Sc4InAl [P-6m2] by r2SCAN → formation energy -0.43 eV per atom
TaSnS3Se [P3m1], Cl substituting for S (site 2 of 3), 1 in 12 by r2SCAN-L → density of states within about 0.4 eV of the Fermi level 0.435 states/eV per atom
Hf2SnS4Se2 [Cm] by rev-vdW-DF2 (remark: doubtful) → mean electron effective mass 0.66 electron masses
Hf3Zn3N [Fd-3m], Pt_Zn defect (6-fold site), substituted fraction x = 1/12 by HSE06 → density of states within about 0.4 eV of the Fermi level 0.473 states/eV per atom
CaMgLa2 (110) surface [P4/mmm], film thickness 11.3 Å by HSE06 → density of states within about 0.2 eV of the Fermi level 0.844 states/eV per atom
Sr2Ag4BiSb3 [C222], As_Sb defect (4-fold site), substituted fraction x = 1/9 by HSE06 (remark: doubtful: it includes the strain energy of another functional's geometry) → substitution energy 0.19 eV
YSc3Al2N6 [Pm] by HSE06 → calculated band gap 1.97 eV
W5Ag3 [Immm] by TM → calculated band gap 0.00 eV